DFT results

Within MACE-MPA-0 (machine-learned potential), the neutral Hᵢ defect in ordered Ge₀.₂₅Si₀.₇₅ (P2₁/m) (32-atom cell, Ge-rich) is found to have an energy of formation of 1.00 eV. Within r2SCAN, the neutral Cuᵢ defect in Cu1 P2 (P2₁/c) (24-atom cell, P-rich) is found to have an energy of formation of 2.34 eV. The neutral Vac_Zr defect in ordered Hf₀.₉Zr₀.₁ (P6̄m2) (40-atom cell, Zr-rich) was studied in LDA (remark: doubtful: it includes the strain energy of another functional's geometry), where its energy of formation equals 2.48 eV. The neutral Te_Sn defect in Sb2 Sn1 Te4 (R3̄m) (28-atom cell, from the pure elements) was studied in PET-OMat-S (machine-learned potential) (remark: doubtful: it includes the strain energy of another functional's geometry), where its energy of formation equals 1.31 eV. Within MACE-MPA-0 (machine-learned potential), the neutral Vac_Cd defect (site 2 of 7) in Cd7 S5 Te2 (R3m) (42-atom cell, from the pure elements) is found to have an energy of formation of 2.23 eV. Within PBEsol, the neutral Fe_Pd defect in Co1 Fe4 Ni2 Pd1 (Amm2) (32-atom cell, from the pure elements) is found to have an energy of formation of 0.31 eV. Within r2SCAN, a neutral O interstitial in Mo3CrN4 (P-3m1) (32-atom cell, from the pure elements) (remark: doubtful: it includes the strain energy of another functional's geometry) is found to have an energy of formation of 0.68 eV. Within MACE-MPA-0 (machine-learned potential), the neutral Hᵢ defect in Mg1 O1 (54-atom cell, Mg-rich) is found to have an energy of formation of 3.54 eV.